Calculated properties

When NiO₄Pr₂ [Cmce] is calculated with r2SCAN+U shifted to the HSE06 gap, the na(589 nm) is 2.13, the refractive index for 589 nm light polarised parallel to the b-axis is 2.23 and the RI at 589 nm (along c) is 2.17.

We ran r2SCAN+rVV10 on KBr4 [P-1] and found that its effective electron mass at 12° to the c direction is 0.38 m₀, its electron effective mass me* (18° off the b-axis) is 0.93 m₀ and its electron mass in a direction 17° away from the perpendicular to the b–c plane is 11 m₀.

When Ba2In2Bi3 [C2/m] is calculated with r2SCAN+rVV10, the ωp is 1.70 eV, the square root of the mean-square Fermi velocity is 4.68 ×10⁵ m/s, the resistivity–mean free path product (ρλ) is 84.0 ×10⁻¹⁶ Ω m², the ħω_p,min is 0.74 eV, the largest intraband plasma frequency is 2.15 eV and the ρ × λ (best axis) is 53.5 ×10⁻¹⁶ Ω m².

We ran r2SCAN+rVV10 on C₆H₂₀BGaO [P1̄] and found that its electron effective mass m* is 1.00 m₀.

When Ag₅Ca₄Ge₃ [Cm] is calculated with r2SCAN, the ωp is 2.48 eV, the square root of the mean-square Fermi velocity is 3.96 ×10⁵ m/s, the resistivity–mean free path product (ρλ) is 39.9 ×10⁻¹⁶ Ω m², the ħω_p,min is 1.51 eV, the largest intraband plasma frequency is 3.34 eV and the ρ × λ (best axis) is 22.9 ×10⁻¹⁶ Ω m².

We ran HSE06 on Ag₅AuF₄ [Cm] and found that its theoretical smallest direct band-gap energy Eg,dir is 2.11 eV, its theoretical Eg^SOC is 1.91 eV and its theoretical minimum vertical band gap in the presence of SOC is 2.00 eV.

We ran r2SCAN on Cu₉EuSn₄ [I4/mcm] and found that its total magnetic moment per atom is 0.5 Bohr magnetons per atom.

We ran r2SCAN on Cu₆SrZn₆ [Immm] and found that its bandwidth of hyperbolic dispersion is 0.00 eV and its average interband ε₂ between 800 and 2500 nm is 59.